Computed values

compound & symmetry & theory & result \\
\hline
Ag5Al & P4/mmm & EAM (force field) & frequency of the lowest Γ-point optical mode (negative values denote imaginary frequencies) 51.51 1/cm \\
LiGaSTe & Cc & SevenNet-l3i5 (machine-learned potential) & formation energy from the elements -0.8 eV/atom \\